{"compound": "CsRb3Cu2Sn2", "space_group": "Pm", "system": "-0.5% biaxial strain in the (010) plane", "method": "PBEsol", "maximum first-shell Sn–neighbour separation r_max [Å]": 2.497, "(010) out-of-plane strain [%]": 0.263}
{"compound": "In5Sn2", "space_group": "C2/m", "system": "+1% uniaxial strain along [100]", "method": "r2SCAN", "maximum first-shell Sn–neighbour separation r_max [Å]": 3.451, "mean lateral strain ε_lat [%]": -0.305}
{"compound": "Ca₃SnF₂", "space_group": "Cmcm", "system": "at 1.5 gigapascals", "method": "HSE06", "maximum first-shell Sn–neighbour separation r_max [Å]": 3.477, "relative volume change [%]": -3.183}
{"compound": "Zn2Sn2BiAsSb2", "space_group": "P1", "system": "-1.2% uniaxial strain along [001]", "method": "PBEsol", "maximum first-shell Sn–neighbour separation r_max [Å]": 2.881, "mean lateral strain ε_lat [%]": 0.346}
{"compound": "ordered Sn₀.₅Ge₀.₅", "space_group": "Amm2", "system": "-1% strain applied along the [100] axis", "method": "r2SCAN", "maximum first-shell Sn–neighbour separation r_max [Å]": 3.522, "mean lateral strain ε_lat [%]": 0.368}
{"compound": "Ba₃Zn₂Sn₄", "space_group": "C2/m", "system": "+2% equibiaxial strain in (001)", "method": "r2SCAN", "maximum first-shell Sn–neighbour separation r_max [Å]": 2.935, "(001) out-of-plane strain [%]": -0.934}
{"compound": "ordered Sn₀.₇₅Ge₀.₂₅Te", "space_group": "P2/c", "system": "+3% strain applied along the [001] axis", "method": "r2SCAN", "maximum first-shell Sn–neighbour separation r_max [Å]": 3.430, "mean lateral strain ε_lat [%]": -0.930}
{"compound": "TaSn₂PtS₈", "space_group": "P2/m", "system": "-1% equibiaxial strain in (001)", "method": "r2SCAN+rVV10", "maximum first-shell Sn–neighbour separation r_max [Å]": 2.546, "(001) out-of-plane strain [%]": 0.907}
{"compound": "CuSn₂Te₃", "space_group": "Immm", "system": "+2.4% strain applied along the [100] axis", "method": "r2SCAN", "maximum first-shell Sn–neighbour separation r_max [Å]": 3.136, "mean lateral strain ε_lat [%]": -0.782}
{"compound": "Cd₂Sn₂SiO₈", "space_group": "C2/m", "system": "at 2.5 gigapascals", "method": "r2SCAN", "maximum first-shell Sn–neighbour separation r_max [Å]": 2.271, "relative volume change [%]": -2.451}
{"compound": "Cd₂Pb₃Sn₃S₈", "space_group": "Pmm2", "system": "+1.5% strain applied along the [100] axis", "method": "r2SCAN", "maximum first-shell Sn–neighbour separation r_max [Å]": 3.188, "mean lateral strain ε_lat [%]": -0.463}
{"compound": "HfSn2S2Se4", "space_group": "Cm", "system": "+2.4% uniaxial strain along [010]", "method": "HSE06+D3", "maximum first-shell Sn–neighbour separation r_max [Å]": 2.725, "mean lateral strain ε_lat [%]": -0.577}
{"compound": "Pb5Ge2Sn3", "space_group": "Imm2", "system": "+2% biaxial strain in the (010) plane", "method": "r2SCAN", "maximum first-shell Sn–neighbour separation r_max [Å]": 2.940, "(010) out-of-plane strain [%]": -1.742}
{"compound": "ordered SnSi₀.₅Ge₂.₅C", "space_group": "Cm", "system": "+1% equibiaxial strain in (001)", "method": "r2SCAN", "maximum first-shell Sn–neighbour separation r_max [Å]": 2.667, "(001) out-of-plane strain [%]": -0.635}
{"compound": "AgSn₂Se₃", "space_group": "Immm", "system": "-2% equibiaxial strain in (001)", "method": "r2SCAN", "maximum first-shell Sn–neighbour separation r_max [Å]": 2.918, "(001) out-of-plane strain [%]": 2.248}
{"compound": "Mn3Sn2", "space_group": "Pnma", "system": "-2.25% biaxial strain in the (001) plane", "method": "PBEsol", "maximum first-shell Sn–neighbour separation r_max [Å]": 3.123, "(001) out-of-plane strain [%]": 1.647}